Compound  Symmetry  Case  Functional  Result
ordered Ge₀.₂Si₀.₈  R3m, no. 160  biaxially strained by +1.5% in the (0001) plane, cell otherwise fixed  PBEsol  harmonic mean of the directional hole effective masses 0.196 m₀; total energy per atom referenced to zero strain 6.110 meV per atom; ⟨σ∥⟩ (tension positive) 3.158 GPa
PtNiS₂  Pmmm, no. 47  (001)-plane biaxial strain: +3%  PBEsol  total energy per atom referenced to zero strain 13.93 meV per atom; ⟨σ∥⟩ (tension positive) 4.526 GPa